Formula & Symmetry & System & experiment & Functional & Remark & Result \\
\hline
Ni2FeGe & #123 & -2% biaxial strain parallel to (001) & - & LDA (VWN) & not the ground state & calculated band gap 0.00 eV \\
Sn4S7Se & R3m & - & - & PBEsol & - & volume 23.5 Å³ per atom \\
CoAgSi2 & Pmn21 & at 6 GPa & - & LDA & - & density of states within about 0.2 eV of the Fermi level 0.383 states/eV per atom \\
Cu3CSe & #47 & - & - & PBE & - & energy of formation 0.52 eV per atom \\
C15 Pd2Sr & - & - & - & r2SCAN & - & lowest optical phonon at the zone centre (negative if imaginary) 82.47 cm⁻¹ \\
AlGa5P3As3 & #25 & -2% axial strain in the [001] direction & - & GFN1-xTB (tight binding) & - & energy relative to the unstrained cell 1.633 meV/atom; uniaxial stress, positive in tension -1.117 GPa \\
Ni2IrCoSi8 & #166 & -2% axial strain in the [0001] direction & - & PBEsol & - & lattice constant a 3.861 Å; lattice constant c 37.06 Å; density 6.174 g/cm³; mean distance to the nearest neighbour 2.304 Å; shortest distance from Ni to its first shell of neighbours 2.294 Å; longest distance from Ni to its first shell of neighbours 2.351 Å \\
MoNbV2O8 & #6 & - & - & PBE & - & lattice constant a 4.742 Å; lattice constant b 2.932 Å; lattice constant c 9.474 Å; density 5.279 g/cm³; mean distance to the nearest neighbour 1.940 Å; β of the conventional cell 90.06 ° \\
double perovskite TiCa2SiO6 & - & +3% biaxial strain parallel to (001) & - & r2SCAN & doubtful & hole mass (harmonic mean over directions) 1.109 m_e \\
tungsten diselenide & - & 2D form, +1% equibiaxial in-plane strain & - & PBEsol & - & calculated band gap 1.56 eV \\
Al2Cu2Pt & #160 & - & - & EAM (force field) & doubtful: it relaxed to a cell whose proportions differ from the given one's by over 8%; without LO-TO splitting & top optical phonon 283 cm⁻¹ \\
zinc blende indium(III) phosphide & - & - & shear modulus = 34 GPa, Young's modulus = 86 GPa, C11 = 102.2 GPa (single crystal, 298 K), C12 = 56.1 GPa (zincblende, 300 K), C44 = 46 GPa (cubic ZnS structure), Poisson's ratio = 0.36 & SevenNet-0 (machine-learned potential) & - & shear modulus (Hill average) 31.05 GPa; Young's modulus (Hill average) 79.12 GPa; elastic constant C11 94.87 GPa; elastic constant C12 40.17 GPa; elastic constant C44 33.79 GPa; Poisson's ratio (Hill average) 0.274 \\
bcc iron & #229 & - & ordered moment = 2.18 μB (for Fe, spin moment, 3d plus 4s, neutron diffraction) & PBE & - & largest spin moment on one atom 2.201 μB \\
Ga3As3H2 & - & sheet, on the lattice of Ga3P3H2 & - & HSE06@PBE & doubtful & electron affinity 1.69 eV \\
LaRuFe2O6 & R3 & - & - & PBE & doubtful & energy of formation -1.61 eV per atom \\
Li3PO4 & Pnma & - & Li3PO4 (lithiophosphatite): formation enthalpy = -2092 kJ/mol, or -2.7103 eV/atom (298 K) & PBEsol & - & energy of formation -2.49 eV per atom \\